First-principles data

1. AsIn [P63/mmc]: revPBE speed of sound (longitudinal, polycrystalline) 3.514 km/s, polycrystalline transverse sound velocity 1.647 km/s, Debye temperature (elastic) 188.5 K [expt.: AsIn (F-43m): longitudinal speed of sound 4.28 km/s, transverse speed of sound 2.35 km/s; AsIn (zinc blende, F-43m): Debye temperature 247 K]